Simulation summary

We ran HSE06 on orthorhombic BiMoN₃ [Cmcm] (-2% biaxial strain in the (001) plane) and found that its distance from Mo to its farthest first-shell neighbor is 1.928 Å and its relative change in the (001) interplanar spacing is 0.985 %.
We ran PBEsol on beta′-MoO3 [P21/c] (-1% biaxial strain in the (001) plane) and found that its distance from Mo to its farthest first-shell neighbor is 2.256 Å and its relative change in the (001) interplanar spacing is 0.261 %.
We ran r2SCAN+D3(BJ) on monoclinic ZrMoS₄ [Pm] (-1.5% biaxial strain in the (001) plane) and found that its distance from Mo to its farthest first-shell neighbor is 2.448 Å and its relative change in the (001) interplanar spacing is 0.862 %.
We ran r2SCAN+D3(BJ) on monoclinic Mo₃S₄SeTe [Cm] (at 2 GPa) and found that its distance from Mo to its farthest first-shell neighbor is 2.703 Å and its ΔV/V is -4.090 %.
When orthorhombic TaWMo₄ [Cmmm] (-2% biaxial strain in the (010) plane) is calculated with r²SCAN, the distance from Mo to its farthest first-shell neighbor is 2.742 Å and the relative change in the (010) interplanar spacing is 1.435 %.
When orthorhombic TaMo₅ [Cmmm] (at 15 GPa) is calculated with r²SCAN, the distance from Mo to its farthest first-shell neighbor is 2.714 Å and the ΔV/V is -5.020 %.
When MoNi5 [Cmmm] (at 4 GPa) is calculated with r²SCAN, the distance from Mo to its farthest first-shell neighbor is 2.512 Å and the ΔV/V is -1.598 %.
We ran r²SCAN on monoclinic MoAs₂ (molybdenum diarsenide) [C2/m] (+4.5% uniaxial strain along [001]) and found that its distance from Mo to its farthest first-shell neighbor is 3.290 Å and its mean transverse strain ε_trans is -1.060 %.
When orthorhombic TiNb₂Mo₃ [Cmm2] is calculated with r²SCAN, the distance from Mo to its farthest first-shell neighbor is 3.224 Å.
When Ti2Mo2C3 [C2/m] (+0.75% biaxial strain in the (001) plane) is calculated with r²SCAN, the distance from Mo to its farthest first-shell neighbor is 2.160 Å and the relative change in the (001) interplanar spacing is -0.367 %.
When HfMoGe [Pnma] (-0.5% biaxial strain in the (010) plane) is calculated with r²SCAN, the distance from Mo to its farthest first-shell neighbor is 2.744 Å and the relative change in the (010) interplanar spacing is 0.584 %.
When LaMoN3 [Pmc21] (-0.8% uniaxial strain along [010]) is calculated with r²SCAN, the distance from Mo to its farthest first-shell neighbor is 2.013 Å.
We ran r²SCAN on orthorhombic MoWGe₄ [Cmmm] and found that its distance from Mo to its farthest first-shell neighbor is 2.765 Å.
When orthorhombic MoPt₂ [Immm] (+1.6% biaxial strain in the (100) plane) is calculated with r²SCAN, the distance from Mo to its farthest first-shell neighbor is 2.845 Å and the relative change in the (100) interplanar spacing is -1.069 %.
We ran r²SCAN on monoclinic Nb₅VMo₂ [C2] (-4.5% uniaxial strain along [100]) and found that its distance from Mo to its farthest first-shell neighbor is 3.323 Å and its mean transverse strain ε_trans is 1.870 %.
When beta-zinc molybdate (-1.5% biaxial strain in the (100) plane) is calculated with HSE06, the distance from Mo to its farthest first-shell neighbor is 1.866 Å and the relative change in the (100) interplanar spacing is 1.296 %.
We ran r²SCAN on monoclinic ScMo₅ [C2/m] (+0.75% biaxial strain in the (001) plane) and found that its distance from Mo to its farthest first-shell neighbor is 3.363 Å and its relative change in the (001) interplanar spacing is -0.549 %.
We ran r2SCAN+rVV10 on MgMoSe4 [C2/c] (+1.5% biaxial strain in the (010) plane) and found that its distance from Mo to its farthest first-shell neighbor is 2.799 Å and its relative change in the (010) interplanar spacing is -1.630 %.
When Mo3WO12 [Cm] (+1.2% biaxial strain in the (001) plane) is calculated with r²SCAN, the distance from Mo to its farthest first-shell neighbor is 1.775 Å and the relative change in the (001) interplanar spacing is -1.705 %.
We ran r²SCAN on orthorhombic MoW₃ [Immm] (-1% biaxial strain in the (010) plane) and found that its distance from Mo to its farthest first-shell neighbor is 2.746 Å and its relative change in the (010) interplanar spacing is 0.782 %.